Li2LuCu2Te4 in P-3m1, No. 164 by r2SCAN+D4, with independent particles → film's extinction coefficient k at 248 nm 2.02, film's refractive index n at 248 nm 2.84
Ba2SrOs3Ir3B6 in F222, No. 22 by r2SCAN, with independent particles → film's extinction coefficient k at 248 nm 1.76, film's refractive index n at 248 nm 2.08
V7Si2N10 in P6_3/mmc, No. 194 by r2SCAN, with independent particles → film's extinction coefficient k at 248 nm 1.84, film's refractive index n at 248 nm 2.56
ScNb2O2N3 in Cmcm, No. 63 by r2SCAN with the gap of HSE06, with independent particles → film's extinction coefficient k at 248 nm 1.61, film's refractive index n at 248 nm 2.69
Hf2VB6 in P6/mmm by r2SCAN+rVV10, with independent particles → film's extinction coefficient k at 248 nm 1.97, film's refractive index n at 248 nm 2.34
In2MoO6 in P321 by r2SCAN with the gap of HSE06, with independent particles → film's extinction coefficient k at 248 nm 1.83, film's refractive index n at 248 nm 2.08
Ti2VO6 in P42/mnm by r2SCAN+U with the gap of HSE06, with independent particles → film's extinction coefficient k at 248 nm 1.25, film's refractive index n at 248 nm 3.05
TiTa2W3RuOs2Sn in P4/nmm, No. 129 by r2SCAN, with independent particles → film's extinction coefficient k at 248 nm 3.02, film's refractive index n at 248 nm 2.69
Li4Zn2P2S in P-3m1, No. 164 by r2SCAN+D4 with the gap of HSE06, with independent particles → film's extinction coefficient k at 248 nm 1.64, film's refractive index n at 248 nm 3.83
Li2PbSiTe4 in I-42m by r2SCAN+rVV10 with the gap of HSE06, with independent particles → film's extinction coefficient k at 248 nm 1.63, film's refractive index n at 248 nm 2.33
MgAl2Te4 in I-4, No. 82 by r2SCAN+rVV10 with the gap of HSE06, with independent particles → film's extinction coefficient k at 248 nm 1.88, film's refractive index n at 248 nm 3.45
Li14Mg4Cd2ZnSi7Te28 in I-4, No. 82 by r2SCAN with the gap of HSE06, with independent particles → film's extinction coefficient k at 248 nm 1.62, film's refractive index n at 248 nm 2.77
CaLaAgSe2S in Pnma, No. 62 by r2SCAN with the gap of HSE06, with independent particles → film's extinction coefficient k at 248 nm 1.67, film's refractive index n at 248 nm 2.70
Ag2Cd2GaAlTe3Se3 in P1, No. 1 by r2SCAN with the gap of HSE06, with independent particles → film's extinction coefficient k at 248 nm 1.60, film's refractive index n at 248 nm 2.82
Fe5Al3 in Im-3m by r2SCAN, with independent particles → film's extinction coefficient k at 248 nm 1.74, film's refractive index n at 248 nm 1.80
Ta4C3Se2 in P-3m1, No. 164 by r2SCAN+D4, with independent particles → film's extinction coefficient k at 248 nm 1.91, film's refractive index n at 248 nm 2.67
Ni2PdO4 in Cmmm, No. 65 by r2SCAN+U with the gap of HSE06, with independent particles → film's extinction coefficient k at 248 nm 1.42, film's refractive index n at 248 nm 3.12
Ti3V2O11 in C2/c by r2SCAN+U with the gap of HSE06, with independent particles → film's extinction coefficient k at 248 nm 1.72, film's refractive index n at 248 nm 2.86
Gd2Ir3Zn in R-3m, No. 166 by r2SCAN, with independent particles → film's extinction coefficient k at 248 nm 2.22, film's refractive index n at 248 nm 1.74
CsRbMgHg2Te4 in Ima2, No. 46 by r2SCAN+rVV10 with the gap of HSE06, with independent particles → film's extinction coefficient k at 248 nm 1.98, film's refractive index n at 248 nm 2.49
Au3Si4P4H in P3m1, No. 156 by r2SCAN, with independent particles → film's extinction coefficient k at 248 nm 2.62, film's refractive index n at 248 nm 2.61
Bi2O2Te in I4/mmm by r2SCAN+rVV10 with the gap of HSE06, with independent particles → film's extinction coefficient k at 248 nm 2.95, film's refractive index n at 248 nm 2.15
double perovskite La2NiIrO6 by r2SCAN+U with the gap of HSE06, with independent particles → film's extinction coefficient k at 248 nm 0.30, film's refractive index n at 248 nm 2.47
ReRuOsB6 in Amm2, No. 38 by r2SCAN, with independent particles → film's extinction coefficient k at 248 nm 2.27, film's refractive index n at 248 nm 2.93
KBa2PbTi2Nb2O12 in P-4m2, No. 115 by r2SCAN, with independent particles → film's extinction coefficient k at 248 nm 1.41, film's refractive index n at 248 nm 2.72
PbSnO2 in P4mm, No. 99 by r2SCAN with the gap of HSE06, with independent particles → film's extinction coefficient k at 248 nm 1.75, film's refractive index n at 248 nm 2.56
In6ReO12 in R-3 by r2SCAN with the gap of HSE06, with independent particles → film's extinction coefficient k at 248 nm 1.15, film's refractive index n at 248 nm 2.05
GdFeO3-type BiRhO3 by r2SCAN with the gap of HSE06, with independent particles → film's extinction coefficient k at 248 nm 1.02, film's refractive index n at 248 nm 2.91
Re3Ru2OsB9 in P3m1, No. 156 by r2SCAN, with independent particles → film's extinction coefficient k at 248 nm 2.31, film's refractive index n at 248 nm 3.10